Calculated properties

A Ga atom (bonded to 4 O; 3.09 Å from the defect) at interstitial H (charge -1; as H on metal; nearest metals Ga at 1.7 Å, Zn at 1.8 Å, Ga at 3.1 Å, In at 3.4 Å and In at 3.5 Å) in amorphous InGaZnO4 of low density (4.75 g/cm³) was studied in LAK on r²SCAN geometries (remark: such values missed their lab check; a learned potential made the glass; usually not the lowest form at this charge), where its C_Q(⁷¹Ga) equals 21.2 MHz.